Task: estimate the DFT-PBEsol result for a neutral calcium vacancy defect (Vac_Ca) in CaMg4O5 in R-3m (40-atom simulation cell).
Answer: average outward movement of the atoms coordinating the defect site 0.093 Å and displacement d_max of the most displaced host atom 0.096 Å

Task: estimate the DFT-PBEsol result for a neutral In vacancy in YSc2InN4 in I-4m2 (32-atom cell).
Answer: average outward movement of the atoms coordinating the defect site 0.108 Å and displacement d_max of the most displaced host atom 0.113 Å

Task: estimate the DFT-PBEsol result for a neutral Ge-on-Mg antisite (next to 1 Ge and 2 Si) in Ba4Mg2In2Si3Ge in Fmm2 (24-atom cell).
Answer: average outward movement of the atoms coordinating the defect site -0.094 Å and displacement d_max of the most displaced host atom 0.331 Å

Q: What does DFT-PBE give for a neutral Ga vacancy (site 1 of 3) in ScGa3O6 in Cm (30-atom cell)?
A: The average outward movement of the atoms coordinating the defect site is 0.214 Å and the displacement d_max of the most displaced host atom is 0.363 Å.